Calculated properties

compound; symmetry; theory; remark; m_e* [m0]
MgGa2Se4; P-42m; TM; -; 0.18
NbO10Sb2Ta; Amm2, No. 38; r2SCAN+D3(BJ); -; 1.12
stannite Cu2S4SiZn; -; WC; -; 0.20
AgYTe2 (silver yttrium telluride); R3m, No. 160; r2SCAN+SOC; -; 2.18
MgHgS2 (magnesium mercury sulfide); I-42d, No. 122; BLYP; -; 0.18
O5Sc2Si; I41/amd, No. 141; GGA-PBEsol; -; 0.75
In3GaAl2P6; P3m1; TASK; -; 0.20
LiAgS (lithium silver sulfide); F-43m, No. 216; HSE; -; 0.20
Ba3OS4Si; R3m, No. 160; r²SCAN; -; 0.73
Cd5MgS3Se3; P3m1, No. 156; GGA-PBEsol; -; 0.11
K3Sc3Se2STe3; Cm; r²SCAN; doubtful; 0.70
In2AsPSe6Te2; P1; vdW-DF-cx; -; 0.87
Ba4Se3Sr2Te3; P-1, No. 2; GGA-PBEsol; doubtful; 0.37
CaZnHgF6 (calcium zinc mercury fluoride); Imm2, No. 44; GGA-PBEsol; -; 0.47
Mg3ZnSe4 (magnesium zinc selenide); R-3m, No. 166; GGA-PBEsol; -; 0.26
In2Al3As4Sb; R3m; r²SCAN; -; 0.08
HfZrSiGeO8; I-4m2; LDA; doubtful; 2.04
ScGa2AlN4 (scandium gallium aluminum nitride); I-4, No. 82; HSE; -; 0.38
RbAg2RhF6 (rubidium silver rhodium fluoride); R-3, No. 148; WC; -; 0.54
RbSrRhF6 (rubidium strontium rhodium fluoride); P312, No. 149; r2SCAN-L; doubtful; 4.91
KLi2P; R3m; BLYP; -; 0.23
Ca2CdS3; Immm; GGA-PBEsol; -; 0.44
GaTaO4; Cmmm; AK13; -; 0.74
CdSnO3 (cadmium tin oxide); C2/m, No. 12; r2SCAN+rVV10; -; 0.21